First-principles data

When a hydrogen-on-oxygen substitution in alpha-quartz germanium dioxide (#152) is calculated with DFT (r2SCAN), the shortest H–Ge separation, defect charge +1 is 1.52 Å, the H dopant offset from the lattice site at q = +1 is 0.16 Å, the shortest H–Ge separation, defect charge -1 is 1.57 Å and the H dopant offset from the lattice site at q = -1 is 0.40 Å.
When a hydrogen-on-selenium substitution in cristobalite-like germanium diselenide (#122) is calculated with DD-RSH-CAM, the shortest H–Ge separation, defect charge +1 is 1.53 Å, the H dopant offset from the lattice site at q = +1 is 0.81 Å, the shortest H–Ge separation, defect charge 0 is 1.80 Å, the H dopant offset from the lattice site at q = 0 is 0.94 Å, the shortest H–Ge separation, defect charge -1 is 1.54 Å and the H dopant offset from the lattice site at q = -1 is 0.93 Å.